compound & case & method & remark & infrared intensity gained (per cell, as that of one line of the same height) [km/mol] \\
\hline
Si(111), with one H on each top Si atom & gain peak (mostly the N-C stretch of CH2 bonded to C and N) in the infrared difference spectrum (after less before, reacting groups only, field normal to the surface, 20 cm-1 line width) of the step Si-H* + Hf(NEtMe)4 → Si-Hf(NEtMe)3* + HNEtMe, 1.2 nm² cell & r²SCAN+rVV10 & not checked against measurements; this method's intensities are noisy on Si and Ge, and weak ones by twofold or more; the product may have lower forms & 13 \\
α-cristobalite SiO2(101) at a coverage of 4.9 NH2 nm⁻² & gain peak (mostly the C-H stretch of CH2 bonded to C and N) in the infrared difference spectrum (after less before, reacting groups only, field normal to the surface, 20 cm-1 line width) of the step N-H* + Hf(NEtMe)4 → N-Hf(NEtMe)3* + HNEtMe, in-plane cell area of 1.6 nm² & r²SCAN+rVV10 & not checked against measurements; one of several forms of this termination; the product may have lower forms & 27 \\